- SrRuCdH₆ in R3m: GGA-PBEsol lowest optical-branch frequency at the BZ center (negative for an imaginary mode) 90.06 cm⁻¹
- ordered In₀.₂₅Ga₀.₇₅As₀.₅Sb₀.₅ in Amm2, pressurized to 6 GPa: B3LYP+SOC (remark: doubtful: the k-mesh, or the interpolation on it, may be too coarse) calculated minimum direct band gap 0.466 eV
- ordered Ge₀.₃₇₅Si₀.₆₂₅ in R3m, uniaxially strained by +0.8% along [0001]: Tersoff (force field) volume per atom 21.1 Å^3/atom
- IrW3O8 in Immm: TM (remark: doubtful: the cell and its end members may not have kept one structure) E_mix (ref. IrO₂ and WO₂, both P42/mnm) 15.73 meV/atom
- Ir₅Al₄Ge in P4/mmm, +2% uniaxial deformation along [110], cell otherwise fixed: HISS (remark: doubtful) density of states within about 0.2 eV of the Fermi energy 0.189 states/eV per atom
- Nb₂Si in P6₃/mmc, at the lattice parameters of Hf₂Si: DFT-LDA density of states within about 0.2 eV of the Fermi energy 0.915 states/eV per atom
- CB₄Cl₆O in R3m, pressurized to 4.5 GPa: rVV10 lowest optical-branch frequency at the BZ center (negative for an imaginary mode) 40.94 cm⁻¹
- MgZnGeSe4 in I-4: GGA-PBEsol ε∞ (isotropic average) 7.587, long-wavelength refractive index n∞ averaged over polarisation directions 2.755
- Rb2GaScO4 in P2/m: r²SCAN+D3(BJ) (remark: doubtful) orientationally averaged effective hole mass (harmonic average) 1.265 mₑ
- SrScAg₅ in I-4m2: GGA-PBEsol bulk modulus 75 GPa
- antiperovskite Ca3SnO in Pm-3m, +0.75% biaxial strain in the (110) plane: HSE lowest optical-branch frequency at the BZ center (negative for an imaginary mode) 108.8 cm⁻¹
- ordered MgS₀.₈Se₀.₂ in C2/m: r²SCAN mean distance between the magnesium site and the 6 closest atoms 2.630 Å
- Ta2NbB4 in Immm: mBEEF density of states within about 0.2 eV of the Fermi energy 0.270 states/eV per atom
- Mg₃HfTi₂Ir₃Ga₃ in Imm2: MACE-MPA-0+D3(BJ) (machine-learned potential) speed of sound (shear waves, polycrystal) 2.397 km/s, θD from the mean sound velocity 324.9 K
- NbZn in P21/m, on the lattice of MoZn: r²SCAN-L (remark: doubtful) average vF 3.553 10⁵ m/s
- In2Al2Te3S3 in Cm: rVV10 (remark: doubtful: the gap is so narrow that the bands may be inverted) orientationally averaged effective hole mass (harmonic average) 0.480 mₑ
- NbRuIrCo in Pmmm, pressurized to 3 GPa: HSE volume per atom 13.4 Å^3/atom
- Ni2AuSn in Fm-3m: DFT-LDA lowest optical-branch frequency at the BZ center (negative for an imaginary mode) 140.4 cm⁻¹
- LaYAgZn in F-43m: PET-OMat-S (machine-learned potential) modulus of rigidity (Hill average) 21.31 GPa, modulus of elasticity (Hill average) 56.58 GPa, elastic stiffness coefficient c11 75.66 GPa, elastic stiffness coefficient c12 44.23 GPa, elastic stiffness coefficient c44 26.13 GPa, Voigt-Reuss-Hill Poisson ratio ν_VRH 0.328
- Ir5Pt3 in P4/mmm: HSE (remark: without LO-TO splitting) ω_max(Γ) 204 cm⁻¹
- La₂HfN in Immm: HSE (remark: without LO-TO splitting) ω_max(Γ) 478 cm⁻¹
- Nb₆Cr in C2/m, uniaxially strained by +0.5% along [100]: GGA-PBEsol volume per atom 16.6 Å^3/atom
- Sr2ThS4 in Cmmm: SevenNet-l3i5 (machine-learned potential) volume per atom 31.5 Å^3/atom
- Ga2AsBi in I-42d: HSE elastic stiffness coefficient c44 44.41 GPa, largest normal-mode wavenumber at the simulation cell's Brillouin-zone center 249.9 cm⁻¹, Voigt-Reuss-Hill Poisson ratio ν_VRH 0.238, vL (polycrystal) 3.951 km/s, speed of sound (shear waves, polycrystal) 2.317 km/s, θD from the mean sound velocity 254.7 K
- ordered Ti₂P₀.₅As₀.₅Bi in P2/m: PET-OMat-S (machine-learned potential) enthalpy of formation -0.58 eV atom⁻¹
- Li2BaAsP in I4mm: r²SCAN enthalpy of formation -1.02 eV atom⁻¹
- MgCu2Ga in C2/m: GGA-PBEsol volume per atom 13.8 Å^3/atom
- Cs₂SnBrCl₃I₂ in Fmm2, biaxially strained by +3% in the (100) plane: r²SCAN+D3(BJ) E_strained − E_unstrained 2.690 meV/atom, ⟨σ∥⟩ (tension positive) 0.385 GPa
- BaScGaTe₄ in P-42m: MACE-MPA-0 (machine-learned potential) lowest optical-branch frequency at the BZ center (negative for an imaginary mode) 32.76 cm⁻¹
- Al₂NP in R3m, at the lattice parameters of Ga₂NP: r²SCAN (remark: without LO-TO splitting) ω_max(Γ) 717 cm⁻¹
- YAg in Cmcm: PET-OMAD-S (machine-learned potential) modulus of rigidity (Hill average) 17.69 GPa, modulus of elasticity (Hill average) 48.89 GPa, Voigt-Reuss-Hill Poisson ratio ν_VRH 0.382, vL (polycrystal) 3.663 km/s, speed of sound (shear waves, polycrystal) 1.601 km/s, θD from the mean sound velocity 187.5 K
- ordered Ba₀.₅Sr₀.₅Nb₂O₆ in P2/m: r²SCAN volume per atom 13.6 Å^3/atom